| Crystal | Space group | Functional | Result |
|---|---|---|---|
| C₅H₁₀CuO₆ | P2₁ | r2SCAN+rVV10 | number of electrons in occupied 3d states per Cu atom 9.2; centre of gravity of the occupied Cu 3d states with respect to the top of the valence band -1.80 eV; number of electrons in occupied 1s states per H atom 0.5; centre of gravity of the occupied H 1s states with respect to the top of the valence band -5.38 eV; number of electrons in occupied 2p states per C atom 2.5; centre of gravity of the occupied C 2p states with respect to the top of the valence band -5.08 eV |
| CsBiBe₂Cl₈ | R3̄ | r2SCAN+rVV10 | number of electrons in occupied 5p states per Cs atom 6.0; centre of gravity of the occupied Cs 5p states with respect to the top of the valence band -5.75 eV; number of electrons in occupied 6s states per Bi atom 2.0; centre of gravity of the occupied Bi 6s states with respect to the top of the valence band -9.24 eV; number of electrons in occupied 6p states per Bi atom 1.8; number of electrons in occupied 3p states per Cl atom 5.4 |
| La₂NiAg₃ | Pmm2 | r²SCAN | number of electrons in occupied 5d states per La atom 2.3; DOS-weighted average of E − E_F over occupied La 5d states -2.09 eV; number of electrons in occupied 4f states per La atom 0.2; DOS-weighted average of E − E_F over occupied La 4f states -1.80 eV; number of electrons in occupied 3d states per Ni atom 8.9; DOS-weighted average of E − E_F over occupied Ni 3d states -1.42 eV |
| C₆H₉Cl₃O₃ | P2₁ | r2SCAN+rVV10 | number of electrons in occupied 3p states per Cl atom 5.0; centre of gravity of the occupied Cl 3p states with respect to the top of the valence band -1.94 eV |
| CaLaNi2Pt6B2 | Cmmm | r²SCAN | number of electrons in occupied 5d states per Pt atom 8.9; DOS-weighted average of E − E_F over occupied Pt 5d states -4.01 eV; number of electrons in occupied 2p states per B atom 2.5; DOS-weighted average of E − E_F over occupied B 2p states -5.21 eV |
| C₁₆H₁₁MnN₄O₃ | P1̄ | r2SCAN+rVV10 | number of electrons in occupied 3d states per Mn atom 5.9; centre of gravity of the occupied Mn 3d states with respect to the top of the valence band -2.28 eV; number of electrons in occupied 2p states per C atom 2.6; centre of gravity of the occupied C 2p states with respect to the top of the valence band -5.54 eV; number of electrons in occupied 2p states per O atom 4.4; centre of gravity of the occupied O 2p states with respect to the top of the valence band -6.69 eV |
| Ag₆TaVSe₈ | P4̄m2 | r2SCAN+rVV10 | number of electrons in occupied 4p states per Se atom 4.6; centre of gravity of the occupied Se 4p states with respect to the top of the valence band -3.04 eV |
| Rb2Tl2CdBr6 | C2/m | r2SCAN+rVV10 | number of electrons in occupied 4p states per Rb atom 6.0; centre of gravity of the occupied Rb 4p states with respect to the top of the valence band -9.70 eV; number of electrons in occupied 6s states per Tl atom 1.9; centre of gravity of the occupied Tl 6s states with respect to the top of the valence band -3.57 eV; number of electrons in occupied 6p states per Tl atom 0.8; number of electrons in occupied 4d states per Cd atom 10 |